First-principles data

Cs5CuO2Te (space group P4/mmm), substitutional Zn on the Cu site (ZnCu), 1/4 substitution
functional: r2SCAN meta-GGA
remark: doubtful: the moment doesn't fit the electron count, so bands are partly filled on this k-mesh
net spin magnetisation per cell: 0.750 Bohr magnetons
largest atomic spin magnetic moment: 0.010 Bohr magnetons

Ga3Al5P8 (space group Amm2), Si substituting for P (site 5 of 6), 1 in 16
functional: GGA-PBEsol
remark: doubtful
net spin magnetisation per cell: 0.118 Bohr magnetons
largest atomic spin magnetic moment: 0.025 Bohr magnetons

cubic perovskite strontium metasilicate, substitutional Ni on the Si site (NiSi), 1/8 substitution
functional: r2SCAN meta-GGA
remark: doubtful: the moment doesn't fit the electron count, so bands are partly filled on this k-mesh
net spin magnetisation per cell: 3.1 Bohr magnetons
largest atomic spin magnetic moment: 1.856 Bohr magnetons

Sn4PtS8Se2 (space group Cm), substitutional P on the Se site (PSe) (site 2 of 2), 1/4 substitution
functional: DFT-LDA
net spin magnetisation per cell: 0.984 Bohr magnetons
largest atomic spin magnetic moment: 0.176 Bohr magnetons